r²SCAN run on Al3 La1 Si2 (P6/mmm, No. 191) finished: shear modulus μ = 44.5 GPa, elastic modulus (E) = 114 GPa, Poisson's coefficient ν = 0.28, density = 4.06 g/cm3, K = 85.5 GPa, A^U = 0.08
r²SCAN run on Nb3 P1 Se3 (P63/m, No. 176) finished: shear modulus μ = 55.7 GPa, elastic modulus (E) = 137 GPa, Poisson's coefficient ν = 0.23, density = 6.14 g/cm3, K = 83.9 GPa, A^U = 0.22